Computed values

DFT-PBEsol predicts that Al on Ti's site in TiSi2 (space group Fddd) (with a the shortest axis and c the longest) (remark: not checked against measurements) has a formation energy above that of the most favorable Al site, at the Ti-rich extreme where the formation energy of a native defect falls to zero of 3.47 eV, a formation energy above that of the most favorable Al site, at the Si-rich extreme where the formation energy of a native defect falls to zero of 0.00 eV and a relative formation energy of Al (most stable site = 0) at chemical potentials midway between the two limits of 0.83 eV.
RPBE gives the point defect Al(Mo) in MoSi₂ (space group I4/mmm, No. 139) (remark: not checked against measurements; may not be converged with the cell's size) a formation energy above that of the most favorable Al site, at the Mo-rich extreme where the formation energy of a native defect falls to zero of 6.81 eV, a formation energy above that of the most favorable Al site, at the Si-rich extreme where the formation energy of a native defect falls to zero of 0.00 eV and a relative formation energy of Al (most stable site = 0) at chemical potentials midway between the two limits of 2.79 eV.
DFT-PBEsol gives the point defect Al(Si) in CoSi₂ (space group Fm3̄m, No. 225) (remark: not checked against measurements) a formation energy above that of the most favorable Al site, at the Co-rich extreme where the formation energy of a native defect falls to zero of 0.00 eV, a formation energy above that of the most favorable Al site, at the Si-rich extreme where the formation energy of a native defect falls to zero of 0.00 eV and a relative formation energy of Al (most stable site = 0) at chemical potentials midway between the two limits of 0.00 eV.
DFT-PBEsol predicts that the point defect Al(Zr) in ZrSi₂ (space group Cmcm, No. 63) (remark: not checked against measurements) has a formation energy above that of the most favorable Al site, at the Zr-rich extreme where the formation energy of a native defect falls to zero of 5.03 eV, a formation energy above that of the most favorable Al site, at the Si-rich extreme where the formation energy of a native defect falls to zero of 0.00 eV and a relative formation energy of Al (most stable site = 0) at chemical potentials midway between the two limits of 2.29 eV.